* LiAcPt2In (space group I-4m2): r2SCAN meta-GGA density of states at the Fermi level 0.35 per eV per atom
* Sn4BiSb5 (space group I4/mmm): r²SCAN+rVV10 density of states at the Fermi level 0.43 per eV per atom
* Zn4Pt3PdBa2 (space group P-4m2): r2SCAN meta-GGA density of states at the Fermi level 0.26 per eV per atom
* SnPd5Se (space group P4/mmm): r2SCAN meta-GGA density of states at the Fermi level 0.67 per eV per atom
* PtCu7Zn4 (space group P-1): r2SCAN meta-GGA density of states at the Fermi level 0.30 per eV per atom
* Pd5ZnAl2 (space group I4/mmm): r2SCAN meta-GGA density of states at the Fermi level 0.33 per eV per atom
* Fe3MoV4 (space group Pmmm): r2SCAN meta-GGA density of states at the Fermi level 0.73 per eV per atom
* Y2NiZn5 (space group Cmcm): r2SCAN meta-GGA density of states at the Fermi level 0.47 per eV per atom
* Zn3RuY10 (space group P63/mmc): r2SCAN meta-GGA density of states at the Fermi level 0.78 per eV per atom
* Dy3Ni6Si2 (space group Im-3m): r2SCAN meta-GGA density of states at the Fermi level 0.26 per eV per atom
* Np2MnNiS5 (space group Cmc21): r2SCAN meta-GGA density of states at the Fermi level 0.30 per eV per atom
* PdZr4N2 (space group Cmcm): r2SCAN meta-GGA density of states at the Fermi level 0.56 per eV per atom
* Zn2Au10Ca (space group Fmmm): r2SCAN meta-GGA density of states at the Fermi level 0.27 per eV per atom
* PtY4S2 (space group Cmcm): r2SCAN meta-GGA density of states at the Fermi level 0.47 per eV per atom
* La6CoIrAu2 (space group P21/c): r2SCAN meta-GGA density of states at the Fermi level 0.99 per eV per atom
* Fe2NbSn (space group Fm-3m): r2SCAN meta-GGA density of states at the Fermi level 0.40 per eV per atom
* In3AuPd4 (space group P4/mmm): r2SCAN meta-GGA density of states at the Fermi level 0.35 per eV per atom
* CuAu5Zn4 (space group P4/mmm): r2SCAN meta-GGA density of states at the Fermi level 0.25 per eV per atom
* Ga6PtRhBa2 (space group R-3m): r2SCAN meta-GGA density of states at the Fermi level 0.37 per eV per atom
* Pt3BaP (space group P4/nmm): r2SCAN meta-GGA density of states at the Fermi level 0.47 per eV per atom
* ZnNi4Ca2P3 (space group P-4m2): r2SCAN meta-GGA density of states at the Fermi level 0.53 per eV per atom
* La3NiPd (space group P21/m): r2SCAN meta-GGA density of states at the Fermi level 0.84 per eV per atom
* ZnPd7Ca2P3 (space group I-4m2): r2SCAN meta-GGA density of states at the Fermi level 0.32 per eV per atom
* Ba2SrAl2Ge2 (space group Immm): r2SCAN meta-GGA density of states at the Fermi level 0.31 per eV per atom